Simulation summary

With DFT-HSE06, we obtain for a (110) slab of Ag1 Ca1 Ga1 Mg1 (F4̄3m) (film 12.2 angstroms in thickness) a DOS within ~0.2 eV of E_F of 0.408 states/eV per atom.
Calculations on a neutral aluminum antisite on the nickel site (4-fold site) in Al2 Ni2 Y1 (I4/mmm) (30-atom supercell) with DFT-r2SCAN yield an average nearest-neighbor outward relaxation at the defect site of 0.149 Å and a maximum atomic displacement in the host lattice of 0.165 Å.